harmonic transition-state theory on r2SCAN+rVV10//rev-vdW-DF2 predicts that the reaction SiH2Cl2* → SiHCl2* + H* on Si-terminated CoSi2(111) precovered with 6.3 CH2CHCH2 per nm² (1.12 nm² surface supercell) (remark: the same calculation in rev-vdW-DF2 missed its lab check on clean surfaces' barriers; the surface itself rearranges; the search may have missed a lower arrangement of the layer; the barrier may be too low, as DFT didn't follow the whole path; a lower path may have been missed) has a log10 of the forward rate constant in s⁻¹ (200 °C) of -12.1, a log10 of the forward rate constant in s⁻¹ (300 °C) of -7.9, a log10 of the forward rate constant in s⁻¹ (400 °C) of -5.0 and a log10 of the reaction probability per collision from the gas (300 °C, if the layer doesn't block it) of -20.2.

rev-vdW-DF2//r2SCAN+rVV10 predicts that the reaction Al* + PMe3(g) → Al(PMe3)* at a top Al atom (originally bonded to 3 F and 3 O) on fluorinated α-Al$_{2}$O$_{3}$(0001) with 10.2 F/nm² (on a reconstructed surface, cell area 1.37 nm²) (remark: not checked against measurements; a state may be metastable; the starting site has a lower form; the surface has many rebuilt forms, and lower ones may exist) has a reaction energy of the ligand's uptake of -1.96 eV.

r²SCAN predicts that an O atom (bonded to 3 In; 3.61 Å from the defect) at an O vacancy holding one H (charge +1; as H on metal; the missing O was bonded to 3 In and 1 Ga; nearest metals In at 2.1 Å, In at 2.4 Å, In at 2.5 Å, Ga at 3.2 Å and Ga at 3.4 Å) in amorphous In-Ga oxide (In:Ga = 3:1) (remark: not checked against measurements; a learned potential made the glass; includes a lasting rearrangement of the glass; without the cell's charged background, about 0.2 eV higher per unit of positive charge; with the core hole its sign may differ) has an initial-state O 1s binding-energy shift (relative to its element's mean in the defect-free film) of -0.08 eV and an initial-state O 1s binding-energy shift (relative to the same atom without the defect) of -0.15 eV.

RPBE//r2SCAN+rVV10 gives the etch step (*NH)2(*O)SiF + HCl(g) → (*NH)2SiClF + *OH (HCl breaking the Si-O back bond; NH in place of two of the site's O neighbours) on single-silanol-terminated (101) surface of α-cristobalite SiO$_{2}$ with a hydroxyl density of 4.9 nm⁻² (1.63 nm² supercell) (remark: not checked against measurements) an adsorption energy before reaction (negative if bound) of -0.17 eV, a reaction energy (from the separated reactants to the product) of 0.80 eV and a reaction energy (from the separated reactants to the product, at the best site found) of 0.78 eV.

ωB97X-D3(BJ) predicts that gaseous TeCl(OiPr)⁻ (doublet, anion of: chloro(isopropoxo)tellurium) has a zero-point energy of 2.668 eV.

r2SCAN with spin–orbit coupling + Boltzmann transport with a constant mean free path gives NaSnS$_{2}$ [R$\bar{3}$m] (relaxed using the r2SCAN functional) (remark: not checked against measurements; the lattice has imaginary phonons at 295 K in one or more functionals) a transverse orbital magnetoresistance Δρ/ρ (averaged over three axes, with field times mean free path at 100 T nm) of 0.30 %, a transverse orbital magnetoresistance Δρ/ρ (averaged over three axes, with field times mean free path at 1000 T nm) of 18 %, a longitudinal orbital magnetoresistance Δρ/ρ (averaged over three axes, with field times mean free path at 100 T nm) of 0.22 % and a longitudinal orbital magnetoresistance Δρ/ρ (averaged over three axes, with field times mean free path at 1000 T nm) of 11 %.

r²SCAN gives a-Al$_{2}$O$_{3}$/a-In$_{3}$GaZn$_{2}$O$_{8}$ interface with a nearby oxygen vacancy (layer: amorphous In$_{3}$GaZn$_{2}$O$_{8}$, distance from interface 1: 2.6 Å, bonded atoms: 3 In + 1 Zn, Fermi level: VBM of a-In$_{3}$GaZn$_{2}$O$_{8}$, reference: O$_{2}$ molecules) (remark: one site in one model; the defect moves or rebonds away from this site; a lower structure may be missing; not checked against measurements) a formation energy (charge +2) of 1.17 eV.

r2SCAN+rVV10 predicts that the 180° polarization domain wall on (21$\bar{3}$0) in wurtzite-structure CdS (IDB* with kinks 2.5 u.c. apart, migration step = shift of the existing kinks, +3% biaxial strain ⊥ c) (remark: this method missed its lab check) has an expansion across the wall of 10 pm.

RPBE//rev-vdW-DF2 gives an adlayer of OH on Si-terminated NbSi2(10-12) (1.53 nm² cell) (remark: not checked against measurements; the surface itself rearranges) a mean formation energy per adsorbate (7.8 per nm², against H2O(g) and H2(g)) of -0.65 eV, a mean formation energy per adsorbate (9.8 per nm², against H2O(g) and H2(g)) of -0.67 eV, a mean formation energy per adsorbate (11.7 per nm², against H2O(g) and H2(g)) of -0.63 eV and a mean formation energy per adsorbate (13.7 per nm², against H2O(g) and H2(g)) of -0.59 eV.

transition-state theory on HSE06-D3(BJ)//r2SCAN+rVV10 with a ωB97M-V cluster correction predicts that the reaction CH3* + H* → CH4(g) (recombinative desorption) at two bonded surface atoms (Ge-CH3 and Sn-H) on otherwise hydrogen-covered germanium (110) surface (surface cell area 1.36 nm²) (remark: r2SCAN+rVV10 missed its lab check on barriers; a higher saddle may lie on the way; the surface rearranged as it relaxed) has a log10 of the rate constant of crossing the barrier in s⁻¹ (300 °C) of -7.5, a log10 of the rate constant of crossing the barrier in s⁻¹ (400 °C) of -4.4 and a log10 of the rate constant of crossing the barrier in s⁻¹ (500 °C) of -2.0.

r2SCAN+rVV10 predicts that wurtzite AlN with In on 16.7% of the cation sites (stress-free, one quasi-random Al40In8N48 cell) (remark: this method missed its lab check) has an optical permittivity perpendicular to c of 4.58 and an optical permittivity along c of 4.79.

r²SCAN predicts that interstitial H in amorphous In-Ga-Zn-O with an In:Ga:Zn atomic ratio of 1:4:1 (charge +1, H bonded to an O whose neighbours are Ga at 2.08 Å, In at 2.18 Å, In at 2.38 Å, next O at 1.92 Å from the H) (remark: a learned potential made the glass; this method's wavenumbers just missed their lab check) has a harmonic O-H stretch wavenumber of 3301 cm-1, a O-H bond length of 0.989 Å and a Bader charge of H of 0.61 e.

HSE06 on r2SCAN geometries gives an O atom (neighbours Ga at 1.78 Å (which has 4 O), Zn at 1.89 Å (4 O), Zn at 1.96 Å (6 O); 3.32 Å from the defect) at an O vacancy (charge +2; the missing O was bonded to 1 Ga and 2 Zn; nearest metals Ga at 2.0 Å, Ga at 3.0 Å, Zn at 3.0 Å, Zn at 3.0 Å and Ga at 3.1 Å) in amorphous InGaZnO4 (cooled at 270 K/ps) (remark: such values missed their lab check; a learned potential made the glass; includes a lasting rearrangement of the glass) a quadrupole coupling C_Q of ¹⁷O of 5.85 MHz and a field-gradient asymmetry η of 0.26.

dielectric-dependent range-separated hybrid r2SCAN predicts that Si on an outer site of N in free-standing monolayer MoSi2N4 (remark: a shallow level, mostly set by the cell's size; depends on the cell's size; such values missed their lab check) has a transition level above valence band (0/-1) of 0.74 eV, a transition level below conduction band (0/-1) of 2.11 eV and a transition level relative to the vacuum level (0/-1) of -5.28 eV.

r2SCAN+rVV10 predicts that wurtzite GaN with 4.17% Mg on the cation sublattice and 4.17% O on the anion sublattice (fully relaxed, single Ga$_{46}$Mg$_{2}$N$_{46}$O$_{2}$ SQS) has a mean Born effective charge of O (perpendicular to c) of -2.43 e and a mean Born effective charge of O (along c) of -2.82 e.

LAK on r2SCAN geometries predicts that an O atom (bonded to 2 In, 1 Ga and 1 Zn; to 2 In and 1 Ga without the defect; 2.70 Å from the defect) at an O vacancy holding two H (charge 0; as two H on metals; the missing O was bonded to 1 In and 3 Zn; nearest metals Zn at 1.8 Å, In at 2.1 Å, Zn at 2.1 Å, Zn at 2.6 Å and Zn at 3.5 Å) in amorphous 1:1:2 indium-gallium-zinc oxide (remark: such values missed their lab check; a learned potential made the glass) has a quadrupole coupling C_Q of ¹⁷O of 4.53 MHz.

r²SCAN gives Al at the Σ11 (113)[1-10] symmetric tilt grain boundary in fcc Ir (most stable site, one solute atom per 0.86 nm²) a shortest Al-Ir distance from the solute of 2.52 Å, a Bader charge of the Al solute of 2.29 e and a Voronoi volume of the Al solute of 14.5 Å³.

harmonic transition-state theory on optB88-vdW//rev-vdW-DF2 predicts that the reaction AlH2(EtCp)* → AlH(EtCp)* + H* on Al/Co-terminated CoAl(110) (remark: the same calculation in rev-vdW-DF2 missed its lab check on barriers) has a log10 of the forward rate constant in s⁻¹ (200 °C) of 12.7, a log10 of the forward rate constant in s⁻¹ (300 °C) of 12.8, a log10 of the forward rate constant in s⁻¹ (400 °C) of 12.8, a log10 of the backward rate constant in s⁻¹ (300 °C, per site at unit coverages) of 13.0 and a log10 of the reaction probability per collision from the gas (300 °C) of 0.0.

ωB97M-V/SMD//B3LYP-D4 with no outer waters gives the aqueous conversion of [Co(C2O4)(H2O)4]⁺ (octahedral, singlet, ligand bound by 2 carboxyl O) to [Co(C2HO4)(OH)(H2O)3]⁺ (octahedral, quintet, ligand bound by 2 carboxyl O, protonated at carboxyl O) (balanced by liquid water; ligand, in any protonation state: oxalate) (remark: not checked against measurements) a standard Gibbs energy change at 25 °C of 51.3 kJ/mol.

GGA-PBEsol gives wurtzite-structure AlN containing 4.17 at.% magnesium and 4.17 at.% zirconium relative to total cations (fully relaxed, single Al$_{44}$Mg$_{2}$Zr$_{2}$N$_{48}$ SQS) (remark: the same calculation in r2SCAN+rVV10 missed its lab check) an electromechanical coupling kt² of 9.9 %.

r2SCAN+rVV10 predicts that an unsupported (101) slab of rutile GeO$_{2}$ (space group P42/mnm) containing 6 cation layers ((2×1) surface cell of 46 Å², 5 H$_{2}$O adsorbed per side) (remark: this method missed its lab check) has a surface energy (mean of both faces, relative to the crystal and free H2O at 0 K) of -0.6 J/m² and an energy change from the bare film (per H2O taken up, negative if favorable) of -1.569 eV.

PBE0-D3(BJ)//ωB97X-D3(BJ) predicts that the gas-phase dissociative electron attachment e⁻ + CF3C≡CH → CF3⁻ + C2H (parent molecule: 3,3,3-trifluoropropyne) (remark: not checked against measurements) has a thermochemical threshold energy at 0 K of 3.80 eV.

r2SCAN+rVV10 gives Ir single atom on defective free-standing 1H-MoSe$_{2}$ monolayer with a four-atom vacancy (1 Mo + 3 neighbouring Se) cut from the upper side (remark: this method missed its lab check) a binding energy (at its deepest site, against the free atom, positive if bound) of 7.72 eV, an energy relative to bulk Ir (at its deepest site) of -0.14 eV and an energy relative to an adatom on the pristine sheet (at its deepest site) of -4.82 eV.

r2SCAN+rVV10 gives SiI$_{4}$/(2×2)-O/Ru(0001) with a quarter monolayer of hcp-site O (undissociated, 0.99 molecules/nm²) (remark: at best metastable, as a reacted form is lower in r2SCAN+rVV10) a net Bader charge on the adsorbate of 0.56 e and a work function change on adsorption of -0.42 eV.

transition-state theory on rev-vdW-DF2 on r2SCAN+rVV10 geometries gives one Ne atom on free-standing pristine monolayer 1H-WSe2 (remark: not checked against measurements; rough, by a factor of ten or more; no tunnelling) a log10 of the rate of crossing the barrier through the sheet in s⁻¹ (per opening, from the gas at 1 bar, 25 °C) of -121.0 and a log10 of the rate of crossing the barrier through the sheet in s⁻¹ (per opening, from the gas at 1 bar, 400 °C) of -50.2.

transition-state theory on r2SCAN+rVV10 gives HfCl4 adsorbed on a full inhibitor layer of hexafluoroacetylacetone (enol) (bound by Hhfac → C5HO2F6* + ½ H2; 2.0 per nm²), less one molecule per cell, on bare W(110) (1.48 nm² cell, gas at 10 Pa) (remark: not checked against measurements; with estimated vibrations) a log10 of the equilibrium fractional coverage by the intact molecule, ignoring reactions (250 °C) of 0.0.

CCSD(T)//ωB97X-D3(BJ) predicts that the gas-phase dissociative electron attachment e⁻ + iPr-fmd → (CH3)2CHNCHNC(CH3)2⁻ + H (parent molecule: the neutral radical of the N,N'-diisopropylformamidinato ligand) (remark: not checked against measurements) has a thermochemical threshold energy at 0 K of 1.54 eV.

r2SCAN-D4//ωB97X-D3(BJ) gives the gas-phase dissociation GaMe2(OSiH3) → GaMe(OSiH3) + CH3 (remark: not checked against measurements) a bond dissociation energy at 0 K of 2.93 eV.

r²SCAN gives a Ga atom (bonded to 5 O; 2.76 Å from the defect) at interstitial H (charge -1; as a hydroxyl; nearest metals Ga at 2.5 Å, In at 2.5 Å, Ga at 2.5 Å, Ga at 2.8 Å and In at 2.9 Å) in amorphous In-Ga-O with In:Ga = 1:5 (remark: not checked against measurements; a learned potential made the glass; metals trap two of the electrons, and in HSE06 such forms are almost never as stable as charge +1; without the cell's charged background, about 0.2 eV higher per unit of positive charge; with the core hole its sign may differ) an initial-state Ga 1s binding-energy shift (relative to its element's mean in the defect-free film) of 0.02 eV and an initial-state Ga 1s binding-energy shift (relative to the same atom without the defect) of 0.06 eV.

ωB97M-V//r2SCAN+rVV10 gives the reaction SnCl2* + F* + SiCl4(g) → SnCl3* + SiFCl3(g) at a top Sn atom (originally bonded to 6 F) on SnF$_{4}$(001) surface (surface unit cell of 1.65 nm²) (remark: not checked against measurements; a state may be metastable) a reaction energy of the ligand's uptake of -0.04 eV.

ωB97M-V//ωB97X-D3(BJ) gives the gas-phase dissociation SiMe2F2⁺ → SiMeF2 + CH3⁺ (remark: not checked against measurements) a dissociation energy at 0 K of 3.44 eV.

ωB97M-V//PBE0-D3(BJ) gives the gas-phase reaction Hf(OiPr)4 → HfH(OiPr)3 + Me2CO (remark: not checked against measurements; the saddle lies below the separated products) an activation enthalpy at 298 K (one step) of 175.4 kJ/mol, a Gibbs energy of activation at 298 K and 1 bar (one step) of 181 kJ/mol, a Gibbs energy of activation at 500 K and 1 bar (one step) of 184 kJ/mol and a Gibbs energy of activation at 700 K and 1 bar (one step) of 186 kJ/mol.